First-principles data

* cubic Cs$_2$NaTbCl$_6$ in Fm-3m: r2SCAN+rVV10 shear modulus of elasticity 14 GPa, Young modulus 36 GPa
* T1-phase NaNbO3 in Cmcm: r2SCAN density ρ 4.62 g cm⁻³, decomposition energy (negative if stable) 9 meV per atom, atomisation energy per atom 5.94 eV/atom; vs measured: NaNbO3 (orthorhombic, Pbcm): density 4.55 g/cm³
* monoclinic Sr$_4$Cu$_2$O$_7$ in P2$_1$/c, (10-3)-oriented surface: r2SCAN surface energy γ 1.0 J/m^2
* cubic Ti$_2$TcIr in Fm-3m: r2SCAN+rVV10 average volume per atom 15 Å^3/atom
* monoclinic NdBiO$_4$ in C2/c: r2SCAN bulk modulus 132 GPa
* tetragonal Li$_2$GeVO$_5$ in P4/nmm: r2SCAN+rVV10 shear modulus of elasticity 57 GPa, Young modulus 146 GPa
* tetragonal Mg$_3$CdS$_4$ in P-4m2, (100)-oriented surface: r2SCAN+rVV10 surface energy γ 0.7 J/m^2
* rhombohedral SrCeN$_2$ in R-3m: HSE06 calculated E$_{gap}$ 2.1 eV
* CdZnSn2Sb4 in I-4: HSE06 calculated lowest direct bandgap 0.36 eV, bandgap calculated with spin–orbit coupling (SOC) 0.10 eV
* trigonal Zr$_9$O$_2$N$_4$ in P-3c1, (01-14)-oriented surface: PBEsol electron work function 3.0 eV
* triclinic BiIn$_{24}$Al$_7$N$_{32}$ in P1: r2SCAN clamped-ion permittivity ε$_∞$ computed with the r2SCAN functional 6.88
* monoclinic Zr$_6$N$_5$ in C2/m: r2SCAN surface energy of the most stable facet and termination 1.56 J/m^2